Compound; Functional; Remark; Result
Ag diffusion along the (10-11)[1-210] symmetric tilt grain boundary in hcp Ru; r2SCAN; this method missed its lab check; "Q along [1-210] (formation + migration) 3.64 eV; Q along [10-1-2] (formation + migration) 4.25 eV; activation energy in the easiest direction minus the bulk value -1.16 eV; activation energy in the easiest direction minus the bulk value, plus the segregation energy -1.47 eV"
F diffusion in bulk Cu; r2SCAN; this method missed its lab check; sum of migration energy and any defect formation energy 1.11 eV
Al diffusion along the Σ5 (310)[001] symmetric tilt grain boundary in fcc Rh; PBEsol; "the same calculation in r2SCAN missed its lab check; may depend on the cell's width"; "Q along [001] (formation + migration) 2.29 eV; activation energy in the easiest direction minus the bulk value -1.52 eV; activation energy in the easiest direction minus the bulk value, plus the segregation energy -1.73 eV"
Al diffusion along the Σ9 (221)[1-10] STGB in fcc Ir; r2SCAN; this method missed its lab check; "Q along [1-10] (formation + migration) 2.23 eV; Q along [11-4] (formation + migration) 3.07 eV; activation energy in the easiest direction minus the bulk value -1.87 eV; activation energy in the easiest direction minus the bulk value, plus the segregation energy -2.02 eV"